LDA predicts that Gd-doped tetragonal (P42/nmc) HfO$_{2}$ with Gd on 6.25% of cation sites and compensating vacancies on 1.56% of O sites (ε$_{xx}$ = ε$_{yy}$ = +2% referred to the polar phase's (111) plane, this phase's own lowest-energy orientation, one SQS realization, Hf$_{30}$Gd$_{2}$O$_{63}$) (remark: the same calculation in r2SCAN+rVV10 missed its lab check; the tetragonal cell is distorted, and is tetragonal only on average) has a mean static permittivity (at fixed strain) of 26.2, a static permittivity normal to the film (at fixed strain, with its fourfold axis at about 55° to the film's normal) of 23.3, a lowest principal static permittivity (at fixed strain) of 20.2, a middle principal static permittivity (at fixed strain) of 26.9 and a highest principal static permittivity (at fixed strain) of 31.5.

HSE06 predicts that polar orthorhombic (Pca21) ZrO2 with La on 6.25% of the cation sites, Si on 3.12% of the cation sites and compensating vacancies on 1.56% of the O sites (stress-free, one quasi-random Zr29La2SiO63 cell) (remark: the polar phase is strongly distorted) has a mean static permittivity (at fixed strain) of 29.4, a static permittivity along the long axis a (at fixed strain) of 23.4, a static permittivity along b (at fixed strain) of 30.8 and a static permittivity along the polar axis c (at fixed strain) of 33.9.